Calculated properties

[GFN1-xTB (tight binding)] W2S3Se (space group P-3m1), P-3m1 order with 20% unlike pairs: ΔE relative to the P3m1 configuration = 1.401 meV/atom
[r2SCAN meta-GGA] TiNbCrN₃ (space group P3̄m1), P3̄m1 atomic arrangement with 33% mixed pairs (remark: doubtful: it includes the strain energy of another functional's geometry): ΔE relative to the P3m1 configuration = 10.17 meV/atom
[r2SCAN meta-GGA] Hf₅S₂Se₈ (space group P3̄m1), P3̄m1 atomic arrangement with 20% mixed pairs (remark: doubtful: it includes the strain energy of another functional's geometry): ΔE relative to the P3m1 configuration = -0.005 meV/atom
[r2SCAN meta-GGA] PtSSe (space group C2) (remark: doubtful: it includes the strain energy of another functional's geometry): ΔE relative to the P3m1 configuration = -7.918 meV/atom
[GFN1-xTB (tight binding)] AlGaAs₂ (space group Cc): ΔE relative to the P3m1 configuration = -3.283 meV/atom